{"compound": "La2SeO5", "space_group": "Aem2", "system": "at 2 GPa", "method": "DFT (r2SCAN)", "softest optical mode frequency at q = 0 (negative if unstable) [cm⁻¹]": -29.83, "orientationally averaged electronic relative permittivity εr,∞": 3.785, "mean long-wavelength refractive index": 1.945}